DFT results

We ran RPBE//r²SCAN+rVV10 on the reaction O-H* + HfCl4 → O-HfCl3* + HCl (first ligand exchange) on GaN(0001), with OH on three in four of the top Ga atoms and H2O on the rest (1.05 nm² cell) (remark: not checked against measurements; other bonds change too; the polar slab has an unscreened field) and found that its precursor-state adsorption energy before reaction (negative = bound) is -0.14 eV, its reaction energy from separated reactants to separated products is -0.17 eV, its reaction energy ΔE, separated reactants → adsorbed products (before desorption) is -0.16 eV and its product desorption energy is -0.01 eV. When the reaction PH3(g) → PH2* + H* (dissociative adsorption) at the two atoms of one dimer (bare Ge and bare Ge) on clean Si(001)-2x1 surface whose first and second atomic layers are Ge (2.36 nm² cell) is calculated with RPBE//r²SCAN+rVV10 (remark: not checked against measurements), the precursor-state adsorption energy before reaction (negative = bound) is -0.38 eV and the energy change on going from the separated reactants to the product is -0.78 eV. We ran ωB97M-V//r²SCAN+rVV10 with a CCSD(T) cluster correction on the etch step (*NH)(*O)2SiF + H(g) → (*O)2SiHF + *NH• (H• breaking the Si-N back bond, from the Si side; NH in place of one of the site's O neighbours) on OH-covered SiO<sub>2</sub> (101) surface (α-cristobalite model) with 4.9 (Si-O)3Si-OH groups per nm² (1.63 nm² cell) (remark: not checked against measurements) and found that its adsorption energy of the unreacted molecule (negative = exothermic) is -0.01 eV. When the etch step CF4(g) → CF3 (on 1 O) + F (on 1 Ga and 1 Zn) (CF4 breaking its C-F bond) on bare a-InGaZnO<sub>4</sub> (1.16 nm² cell) is calculated with rev-vdW-DF2//r²SCAN+rVV10 (remark: not checked against measurements; one patch of a glass that a learned potential made), the adsorption energy of the pre-reaction complex (negative if exothermic) is -0.27 eV and the E<sub>rxn</sub> (product minus isolated reactants) is -1.41 eV. When the reaction Si2H6(g) + Cl* → SiH3* + SiH3Cl(g) (exchange with a surface group; the two bonds swap partners) at a surface Si atom that is rebonded to a step on Cl-covered Si(001)-2×1 with rebonded SB steps (4.73 nm² cell) is calculated with RPBE//r²SCAN+rVV10 (remark: not checked against measurements), the precursor-state adsorption energy before reaction (negative = bound) is 0.28 eV. When the etch step (*Ge)(*GeH)2GeH + HCl(g) → (*Ge)(*GeH)GeHCl + *GeH2 (HCl breaking the Ge-Ge chain bond) on hydrogen-terminated germanium (110) with one Ge-H bond per top-layer atom (1.36 nm² cell) is calculated with rev-vdW-DF2//r²SCAN+rVV10 (remark: not checked against measurements), the adsorption energy of the pre-reaction complex (negative if exothermic) is -0.15 eV and the E<sub>rxn</sub> (product minus isolated reactants) is 0.42 eV. We ran ωB97M-V//r²SCAN+rVV10 on the etch step CH3F(g) → CH3 (on 1 O) + F (on 1 Ti) (CH3F breaking its C-F bond) on clean (101) surface of anatase TiO<sub>2</sub> (1.16 nm² cell) (remark: not checked against measurements) and found that its adsorption energy of the unreacted molecule (negative = exothermic) is -0.66 eV and its energy change from the separated reactants to the product is -1.27 eV. We ran rev-vdW-DF2//r²SCAN+rVV10 on the reaction NH3(g) + CH3* → NH2* + CH4(g) (exchange with a surface group; the molecule's H atom bonds to the surface group's C atom, and the rest of the molecule stays on the surface) at a surface Ga atom on otherwise hydrogen-covered GaN (0001) face with a single Sc atom incorporated at the closest equivalent outermost-layer site not directly bonded to the reaction center (H on three top atoms in four, a neighbouring Ga bears H, 1.05 nm² cell) (remark: not checked against measurements; the surface rearranged as it relaxed) and found that its precursor-state adsorption energy before reaction (negative = bound) is -0.90 eV, its reaction energy from separated reactants to separated products is 0.22 eV and its reaction energy ΔE, separated reactants → adsorbed products (before desorption) is 0.45 eV. When the reaction O-AlEt2* + H2O → O-AlEt(OH)* + C2H6 (co-reactant's ligand exchange; following O-H* + AlEt3 → O-AlEt2* + C2H6; the grafted Al is bonded to one O and one OH of the surface) on hydroxylated alpha-Al<sub>2</sub>O<sub>3</sub> (0001) surface with 15.3 bridging OH groups per square nanometre (1.37 nm² cell) is calculated with RPBE//r²SCAN+rVV10 (remark: not checked against measurements), the precursor-state adsorption energy before reaction (negative = bound) is -0.28 eV, the reaction energy from separated reactants to separated products is -1.89 eV, the reaction energy ΔE, separated reactants → adsorbed products (before desorption) is -1.73 eV and the product desorption energy is -0.15 eV. When the reaction GeH4(g) → GeH3* + H* (dissociative adsorption) at the two atoms of one dimer (bare Ge and bare Ge) on clean Si0.75Ge0.25(001)-2×1, strained to the lattice of Si (−1.0%) (2.36 nm² cell) is calculated with RPBE//r²SCAN+rVV10 (remark: not checked against measurements; one random arrangement of the alloy), the precursor-state adsorption energy before reaction (negative = bound) is 0.13 eV and the energy change on going from the separated reactants to the product is -1.01 eV. When the reaction O-H* + Sn(NMe2)4 → O-Sn(NMe2)3* + HNMe2 (first ligand exchange) on hydroxylated wurtzite ZnO(0001), with 5.6 bridging OH per nm² (1.08 nm² cell) is calculated with r²SCAN+rVV10 (remark: not checked against measurements; the polar slab has an unscreened field), the precursor-state adsorption energy before reaction (negative = bound) is -2.49 eV, the reaction energy from separated reactants to separated products is -1.93 eV, the energy change from the separated reactants to the separated products, at the energetically preferred site found is -2.28 eV, the reaction energy ΔE, separated reactants → adsorbed products (before desorption) is -2.83 eV and the product desorption energy is 0.90 eV. We ran RPBE//r²SCAN+rVV10 on the etch step (*N)2(*NH)SiF + MeOH(g) → (*N)2SiF(OCH3)···*NH2 (MeOH adding across the Si-N back bond (to *NH)) on (0001) surface of β-Si<sub>3</sub>N<sub>4</sub> with 6.0 NH<sub>2</sub> nm⁻² and 6.0 NH nm⁻² (1.50 nm² cell) (remark: not checked against measurements) and found that its adsorption energy of the unreacted molecule (negative = exothermic) is -0.07 eV and its energy change from the separated reactants to the product is 1.47 eV. When the etch step COF2(g) → COF (on 1 Hf and 1 O) + F (on 1 Hf) (COF2 breaking its C-F bond) on clean (-111)-oriented slab of monoclinic HfO<sub>2</sub> (1.31 nm² cell) is calculated with HSE06-D3(BJ)//r²SCAN+rVV10 (remark: not checked against measurements), the adsorption energy of the unreacted molecule (negative = exothermic) is -0.70 eV and the energy change from the separated reactants to the product is -3.00 eV. We ran rev-vdW-DF2//r²SCAN+rVV10 on the reaction Si2H6(g) → SiH3* + SiH3* (dissociative adsorption; SiH3 goes to the C atom and SiH3 to the Si atom) at an atom of a step's edge and a top atom bonded to it (bare C and bare Si) on bilayer-stepped 4H-SiC(0001), otherwise H-saturated (2.62 nm² cell) (remark: not checked against measurements) and found that its precursor-state adsorption energy before reaction (negative = bound) is -0.65 eV and its energy change on going from the separated reactants to the product is -2.47 eV.